r2SCAN with HSE06's shift predicts that Zr0.61Hf0.2Y0.19O1.316N0.393 glass (remark: a learned potential made the glass) has a calculated band gap energy by the Tauc method of 3.63 eV and a refractive index (633 nm) of 2.306. DFT-r2SCAN gives Si0.83Al0.17O1.166N0.5 glass (remark: a learned potential made the glass) a form. energy of -2.279 eV per atom.